First-principles data

compound  space group  system  theory  calculated electronic band gap [eV]  experiment
rhombohedral Cu₃Mg₂S₄Te  R3m  uniaxial [0001] strain of +3%, laterally clamped  DFT-PBEsol  0.00  -
rhombohedral AsLi₂Na  R3m  in the NaLi₂P lattice  DFT-HSE06  0.88  -
rutile GeO2  P42/mnm  -  r2SCAN0  5.43  band gap = 4.68 eV (rutile)
trigonal O₅TeTi₃  P31m  -  PBEsol+DMFT  1.78  -
rhombohedral Pb₃S₂Se₃Zn₂  R3m  in the Pb₃Sn₂S₂Se₃ lattice  LC-ωPBE  4.65  -
monoclinic PtS₃SeZr  Cm  -  DFT-r2SCAN  0.49  -
cubic F₆TiZn  Fm-3m  biaxially strained by -1.5% in the (001) plane  DFT-r2SCAN  4.59  -
rhombohedral ordered Cd₀.₈Hg₀.₂S₀.₂Se₀.₈  R3m  biaxially strained by +1.6% in the (0001) plane  DFT (LDA)  0.17  -